Calculated properties

## MnMgO₂ (P2₁/m), strained +1.5% in shear between [100] and [010]
DFT (PBEsol) results
maximum site-projected spin moment: 4.308 μ_B
energy difference ΔE with respect to the unstrained lattice: 0.502 meV atom⁻¹
τ_shear: 1.079 GPa

## hexagonal Gd2O3 (P-3m1)
DFT (PBEsol) results
maximum site-projected spin moment: 6.778 μ_B

## GaCrInF₆ (C2)
rMS-RPBEl results
maximum site-projected spin moment: 3.762 μ_B

## CrRbS₂O₈ (P3̄)
DFT (r2SCAN) results
maximum site-projected spin moment: 2.843 μ_B

## VCo3Se6 (R-3)
EV93 results
maximum site-projected spin moment: 1.697 μ_B

## WZn₂MnO₆ (P1), ferromagnetic alignment
BLYP results
maximum site-projected spin moment: 4.432 μ_B

## FeSr₂BaO₅ (Immm), FM spin arrangement
hybrid DFT (HSE06) results
remark: doubtful: the k-mesh, or the interpolation on it, may be too coarse
maximum site-projected spin moment: 2.472 μ_B

## Co₂BaCl₆ (P3̄1m)
DFT (r2SCAN) results
maximum site-projected spin moment: 2.586 μ_B